Computed values

LiAsSe2 (P1) | r2SCAN | ⟨q_Bader⟩(Li) 0.90 e | ⟨q_Bader⟩(As) 0.58 e | ⟨q_Bader⟩(Se) -0.74 e
cubic Ni2Zr4N (Fd-3m) | r2SCAN | ⟨q_Bader⟩(Zr) 1.35 e | ⟨q_Bader⟩(Ni) -1.75 e | ⟨q_Bader⟩(N) -1.91 e
orthorhombic Pb5Sr3Li6 (Immm) | r2SCAN | ⟨q_Bader⟩(Li) 0.85 e | ⟨q_Bader⟩(Sr) 1.32 e | ⟨q_Bader⟩(Pb) -1.81 e
YInI6 (C2) | r2SCAN+rVV10 | ⟨q_Bader⟩(Y) 1.98 e | ⟨q_Bader⟩(In) 1.23 e | ⟨q_Bader⟩(I) -0.54 e
triclinic C15H20Cl2SiZr (P-1) | r2SCAN+rVV10 | ⟨q_Bader⟩(Zr) 2.18 e | ⟨q_Bader⟩(Si) 2.94 e | ⟨q_Bader⟩(C) -0.31 e | ⟨q_Bader⟩(H) 0.05 e | ⟨q_Bader⟩(Cl) -0.68 e
Sc2AgAu (Fm-3m) | r2SCAN | ⟨q_Bader⟩(Sc) 1.61 e | ⟨q_Bader⟩(Ag) -1.23 e | ⟨q_Bader⟩(Au) -1.99 e
cubic Zn2IrRh (Fm-3m) | r2SCAN | ⟨q_Bader⟩(Rh) -0.34 e | ⟨q_Bader⟩(Ir) -0.75 e | ⟨q_Bader⟩(Zn) 0.55 e
CoAlF5 (C2/m) | r2SCAN+U | ⟨q_Bader⟩(Co) 1.60 e | ⟨q_Bader⟩(Al) 2.65 e | ⟨q_Bader⟩(F) -0.85 e